LAK on r2SCAN geometries run on a-InGaZnO (In:Ga:Zn = 1:4:1), In atom (neighbours O at 2.06, 2.11, 2.15, 2.16 and 2.25 Å; nearest metal Zn at 3.07 Å; 4.35 Å from the defect) at an O vacancy with one H 3.7 Å away (charge 0; as H on metal; the missing O was bonded to 3 Ga; the metals nearest to the vacant site are Ga at 1.5 Å, Zn at 2.1 Å, Ga at 2.6 Å, Ga at 3.1 Å and In at 4.0 Å) (remark: a learned potential made the glass; this form is never the stable one in HSE06) finished: s contribution to the local spin moment in the PAW sphere = 0.002 electrons, p component of the local spin magnetization in the PAW sphere = 0.001 electrons, atomic d spin population ρ_d within the PAW radius = 0.001 electrons
HSE06 on r2SCAN geometries run on amorphous InGaZnO4 (a-InGaZnO4), H atom (neighbours Zn at 1.70 Å (which has 4 O), Zn at 1.86 Å (4 O); nearest O at 2.69 and 2.71 Å) at an O vacancy holding one H (charge 0; as H on metal; the missing O was bonded to 1 In, 1 Ga and 2 Zn; nearest metals Zn at 2.0 Å, Zn at 2.0 Å, Ga at 2.5 Å, In at 2.6 Å and Ga at 3.3 Å) (remark: a learned potential made the glass; this form is never the stable one in HSE06) finished: s contribution to the local spin moment in the PAW sphere = 0.001 electrons
r²SCAN run on amorphous Ga-Zn oxide (Ga:Zn = 2:1), O atom (neighbours Ga at 1.90 Å (which has 3 O), Ga at 1.93 Å (5 O), Zn at 2.12 Å (4 O), Ga at 2.14 Å (5 O); 3.04 Å from the defect) at an O vacancy holding one H (charge 0; as H on metal; the missing O was bonded to 2 Ga and 2 Zn; nearest metals Ga at 1.8 Å, Ga at 2.0 Å, Zn at 2.1 Å, Zn at 2.7 Å and Zn at 2.8 Å) (remark: a learned potential made the glass; this form is never the stable one in HSE06) finished: s contribution to the local spin moment in the PAW sphere = 0.009 electrons, p component of the local spin magnetization in the PAW sphere = 0.064 electrons
r²SCAN run on a-InGaZnO (In:Ga:Zn = 2:3:1), O atom (neighbours Ga at 1.92 Å (which has 4 O), Zn at 1.98 Å (4 O), In at 2.13 Å (5 O), Ga at 2.17 Å (5 O); 2.05 Å from the defect) at an O vacancy with one H 3.4 Å away (charge 0; as H on metal; the missing O was bonded to 2 In and 2 Ga; the metals nearest to the vacant site are In at 2.2 Å, In at 2.3 Å, Zn at 2.4 Å, In at 2.7 Å and Ga at 3.2 Å) (remark: a learned potential made the glass; this form is never the stable one in HSE06) finished: s contribution to the local spin moment in the PAW sphere = 0.005 electrons, p component of the local spin magnetization in the PAW sphere = 0.030 electrons
HSE06 on r2SCAN geometries run on gallium zinc oxide (amorphous, 5 Ga per 1 Zn), H atom (neighbours Ga at 1.61 Å (which has 3 O); nearest O at 2.54 and 2.57 Å; H at 1.82 Å) at an O vacancy holding two H (charge +1; as two H on metals; the missing O was bonded to 2 Ga and 1 Zn; nearest metals Ga at 1.8 Å, Ga at 2.2 Å, Zn at 2.3 Å, Ga at 2.9 Å and Ga at 3.2 Å) (remark: a learned potential made the glass; the structure isn't a minimum in HSE06; this form is never the stable one in HSE06) finished: s contribution to the local spin moment in the PAW sphere = 0.085 electrons